{"formula": "Fe2MnSnN", "sg": "P4/mmm", "case": "Co substituting for Fe, 1 in 12", "xc": "PBEsol", "remark": "doubtful", "cell length a [Å]": 3.825, "unit cell dimension c [Å]": 3.811, "⟨d⟩ from the doped site to its 2 NNs [Å]": 1.906, "relative variation of the volume per atom [%]": -1.041}